formula	symmetry	case	method	remark	result
hexagonal Ta3S4	No. 176	Cl_S (6-fold site), 1-in-16 replacement	r²SCAN	-	lattice constant a 9.714 angstrom; unit cell dimension c 3.339 angstrom; average of the 6 shortest interatomic distances from the doping site 2.714 angstrom; per-atom volume change ΔV/V0 1.363 %
cubic TiTaFeCo	No. 216	V_Ta⁰, supercell size: 32 atoms, reference: pure elements	r²SCAN	doubtful	formation energy E_f 3.1 eV
Ba2Sr2Pd	P4/mmm	neutral H interstitial, 30-atom cell, from the pure elements	PET-OMat-S (machine-learned potential)	-	formation energy E_f -0.4 eV
tetragonal WRhPt14	No. 123	W_Pt⁰ (site 4 of 5), supercell size: 32 atoms, reference: pure elements	PET-OMat-S (machine-learned potential)	-	formation energy E_f -1.2 eV
tetragonal CrPd5P	No. 123	V_P⁰, supercell size: 28 atoms, reference: pure elements	DFT-LDA	-	formation energy E_f 3.2 eV
tetragonal Ni7Al	No. 139	-	r2SCAN+rVV10	doubtful: it includes the strain energy of another functional's geometry	ΔEf -0.2 eV/atom
monoclinic Au5In2(110) slab	No. 15	9.6-Å-thick slab	HISS	-	density of states within about 0.2 eV of the Fermi energy 0.251 states/eV per atom
KReCl4F2	I4/mmm	-	TM	-	density of states within about 0.4 eV of the Fermi energy 0.437 states/eV per atom; spin polarization near EF 99.43 %; highest spin magnetic moment among all atomic sites 1.537 μ_B
TiPtSi	Pnma	neutral Li interstitial, 24-atom cell, from the pure elements	GGA-PBEsol	-	formation energy E_f 3.2 eV
monoclinic Cs4CrSe2S2	No. 5	-	GGA-PBEsol	-	V/N 37 Å3/atom
Ti8Ir2Ga	C2/m	(100) surface, 11.3 Å film	HSE	-	work function φ 3.9 eV
tetragonal CaZnCl4	No. 88	-	r²SCAN	-	conduction-band effective mass 0.42 mₑ